Computed values

| Crystal | Case | Method | Remark | ¹¹⁵In C_Q [MHz] |
|---|---|---|---|---|
| amorphous InGaZnO4 | In atom (bonded to 5 O; 3.86 Å from the defect) at an O vacancy (charge 0; the missing O was bonded to 1 In, 1 Ga and 1 Zn; nearest metals Zn at 1.6 Å, Ga at 1.9 Å, In at 1.9 Å, Ga at 2.6 Å and Ga at 3.0 Å) | HSE06 on r2SCAN geometries | such values missed their lab check, which had only other elements; a learned potential made the glass | 369 |